DFT results

crystal & symmetry & system & theory & computed band gap [eV] & lab value \\
\hline
K-In-Ga compound KIn2Ga & F-43m & - & HSE & 0.0 & - \\
Al6 As5 Sb1 & P31m & (10-10) face, slab thickness = 12.2 Å & GGA-PBE & 1.4 & - \\
SiTe2 & I-42d & (110) surface, 20.0 Å film & r²SCAN & 1.1 & - \\
LiNbO3 & C2/m & - & GGA-PBE & 3.6 & LiNbO3 (R3c): optical gap 3.81 eV (powder, direct allowed Tauc fit, UV-Visible Tauc plot) \\
rock-salt CsCl & Fm-3m & (110) surface, 12.5 Å film & HSE06+D3(BJ) & 5.3 & bulk CsCl (Pm-3m): band gap 8.3 eV \\
Ge1 Si4 Sn1 & Imm2 & (010) face, 4.0 Å layer with hydrogen surface passivation & PW91 & 1.6 & - \\
aluminum antimonide (AlSb) & - & (110) face, slab thickness = 8.7 Å & HSE06@PBE & 1.4 & bulk AlSb (F-43m): band gap 1.63 eV (300 K, bulk) \\
indium gallium selenide (InGaSe2) & P3m1 & atomically thin sheet, thickness of 4 layers & HSE & 1.3 & - \\
Rh-Ru compound RhRu2 & P-3m1 & - & GGA-PBEsol & 0.0 & - \\
indium gallium arsenide (InGa3As4) & Cm & (010) face, slab thickness = 10.2 Å & GGA-PBE & 1.1 & In0.25Ga0.75As (alloy, F-43m): band gap 1.18 eV (film, strained on GaAs, optical measurement) \\
C1 N2 Nb1 W2 & C2 & (100) face, slab thickness = 9.1 Å & GGA-PBE & 0.0 & - \\
C1 Ge2 Sn3 & P3m1 & - & GGA-PBEsol & 0.0 & - \\
Br1 Cs2 I5 Ti1 & I4mm & - & DFT-LDA & 0.6 & - \\
Cd3STe2 & I-4m2 & (100) surface, 9.1 Å film & HSE06@PBE & 1.8 & - \\
Ge1 N1 Na1 & P63mc & - & HSE & 2.5 & - \\
Al1 Ga2 N1 P2 & P3m1 & (11-20) face, slab thickness = 3.6 Å & PBE+D3(BJ) & 2.2 & - \\